| formula | space group | case | theory | result |
|---|---|---|---|---|
| Ta2Re2SeTe7 | P3m1 | at 3 GPa | r²SCAN | mean density of states in a window of roughly ±0.4 eV centred on EF 0.669 states/eV per atom |
| L12 LaPd3 | - | - | PBE | Fermi velocity averaged over the Fermi surface 7.283 10⁵ m/s |
| TlAlSe2 | I4/mcm, tetragonal | +2.25% (100) biaxial strain | LDA | atomic volume 24.8 Å3/atom |
| Ru4BiP | P4mm, tetragonal | - | LAK | calculated bandgap 0.00 eV |